With PBEsol on HSE06 geometries, we obtain for antimony replacing yttrium in cubic Y$_2$O$_3$ (charge -3, spin 1/2, on the Y site with 6 O at a mean 2.28 Å, about C2 symmetry, nucleus: Y with 6 O at 2.19 to 2.35 Å, 5.85 Å from the atom with the most spin, mean of 2 alike) (remark: this charge is never the stable one; the isotropic part lacks core polarization) an isotropic HFCC of ⁸⁹Y of -5.33 MHz and an Y-89 axial HFCC b (A∥ = a$_{iso}$ + 2b) of -0.23 MHz.